| Crystal | Symmetry | System | expt. | Functional | Calculated VBM–CBM gap [eV] |
|---|---|---|---|---|---|
| GeSi3O8 | Cmmm | - | - | HSE06@PBE | 5.6 |
| monoclinic Cr3Se4 | C2/m | lattice fixed to that of Cr3Te4 | - | DFT (PBE) | 0.0 |
| GdPt4In | F-43m | +1.5% biaxial strain in the (001) plane | - | DFT (PBEsol) | 0.0 |
| tetragonal NaBiTi2O6 | P4mm | +1.5% (001) biaxial strain | unstrained Na0.5Bi0.5TiO3 (alloy, R3c): optical gap 3.03 eV (ceramic, direct-gap Tauc extrapolation, UV-visible Tauc plot) | HSE06 hybrid DFT | 3.8 |
| TiV2NbO8 | Cmmm | - | - | vdW-DF-cx | 0.0 |
| monoclinic SnSi5Ge6 | Cm | - | - | vdW-DF-cx | 0.2 |
| ZrHfO4 | P21/m | at 6 GPa | - | DFT (PBE) | 4.3 |
| RbLiTa2O6 | R32 | - | - | HSE06@PBE | 4.2 |
| cubic AuAgGa2 | Fm-3m | at 6 GPa | - | revPBE | 0.0 |
| spinel TiS2 | - | - | TiS2 (P-3m1): band gap 0.2 eV (approximate, degenerate semiconductor) | WC | 0.0 |
| monoclinic Ti6CN5 | P2/m | ε = +3% along [010], all other strain components zero | - | DFT-LDA | 0.0 |
| tetragonal BeSO4 | - | - | - | HSE06@PBE | 8.9 |